DFT results

At the DFT (r2SCAN) level, a Ga atom (bonded to 4 O; 3.61 Å from the defect) at interstitial H (charge -1; as H on metal; nearest metals In at 1.8 Å, Ga at 2.8 Å, In at 3.1 Å, In at 3.1 Å and Zn at 3.2 Å) in amorphous InGaZnO4 of low density (4.75 g/cm³) (remark: such values missed their lab check; a learned potential made the glass; usually not the lowest form at this charge) shows a ⁷¹Ga C_Q of 4.5 MHz and an asymmetry parameter of the nuclear quadrupole interaction of 0.81.